First-principles data

With r2SCAN-D4//ωB97X-D3(BJ), we obtain for the gas-phase dissociative ionization e⁻ + GaMe3(OMe2) → GaMe3 + Me2O⁺ + 2 e⁻ (remark: not checked against measurements) a thermochemical threshold at 0 K of 10.00 eV.
Calculations on the gas-phase dissociative ionization e⁻ + TiCl(NH2)3 → TiCl(NH2)2⁺ + NH2 + 2 e⁻ with B2GP-PLYP-D3(BJ)//ωB97X-D3(BJ) (remark: not checked against measurements) yield a thermochemical threshold at 0 K of 10.74 eV.